First-principles data

We ran r2SCAN+rVV10 on Pt8Cu3Ag5 (R-3m) and found that its volume per atom is 14.9 Å³/atom.